At the HSE06@PBE level, an ultrathin sheet of molybdenum ditelluride (double layer, 180° relative rotation, Te facing a hollow of the other layer) (remark: doubtful: the step to a band edge, which was taken from another method's bands, may not hold here) shows an electron affinity (EA) of 3.48 eV.

According to PBE+D4, an ultrathin sheet of GaInSeTe (double layer, 180° relative rotation, Se facing a hollow of the other layer) (remark: doubtful) has an electron affinity (EA) of 3.77 eV.